Computed values

Zr₂CaO₅ [C2/c, No. 15] (NM calculation) was studied in r2SCAN meta-GGA, where its V/N equals 13.0 Å³/atom.
Within r2SCAN meta-GGA, La₂Sr₂O₅ [Cmcm, No. 63] is found to have a V/N of 17.5 Å³/atom.